Computed values

1. trigonal MgLaNi2P2 (P-3m1), zinc incorporated on the magnesium sublattice, 1 out of 4: MACE-MPA-0 (machine-learned potential) substitution energy 0.9 eV
2. trigonal Ba2SH2 (P-3m1), arsenic incorporated on the sulfur sublattice, 1 out of 6: PBEsol substitution energy 3.3 eV